First-principles data

Cu2Ge(PO4)2(OH)2·4H2O (P2_1/c, No. 14) by HSE06 => largest absolute integrated magnetization in any Cu atomic sphere 0.79 μB
Bi2LiO6Pt (P2_1/c, No. 14) by HSE06 => largest absolute integrated magnetization in any O atomic sphere 0.21 μB, largest absolute integrated magnetization in any Pt atomic sphere 0.15 μB
Ag7InF12 (R-3) by HSE06 => largest absolute integrated magnetization in any Ag atomic sphere 0.21 μB, largest absolute integrated magnetization in any F atomic sphere 0.11 μB
F8Mn4O (Cc, No. 9) by HSE06 => largest absolute integrated magnetization in any Mn atomic sphere 4.21 μB
NaIrCl6 (C2/c) by HSE06 => largest absolute integrated magnetization in any Ir atomic sphere 0.95 μB, largest absolute integrated magnetization in any Cl atomic sphere 0.13 μB
Cl8Co2KSc (C2/m, No. 12) by HSE06 => largest absolute integrated magnetization in any Co atomic sphere 2.58 μB
Br6MnSr2 (P2_1/c, No. 14) by HSE06 => largest absolute integrated magnetization in any Mn atomic sphere 4.53 μB
2H-NbS2 (P63/mmc) by HSE06 => largest absolute integrated magnetization in any Nb atomic sphere 0.49 μB
Ac3Be2CrO8 (P-3m1, No. 164) by HSE06 => largest absolute integrated magnetization in any Cr atomic sphere 2.42 μB
Co3(P2O7)2 (P21/c) by HSE06 => largest absolute integrated magnetization in any Co atomic sphere 3.12 μB, largest absolute integrated magnetization in any O atomic sphere 0.11 μB
CuLa2O6Ti (P2_1/c, No. 14) by HSE06 => largest absolute integrated magnetization in any Cu atomic sphere 0.76 μB
NiAs-type CoSb by HSE06 => largest absolute integrated magnetization in any Co atomic sphere 1.48 μB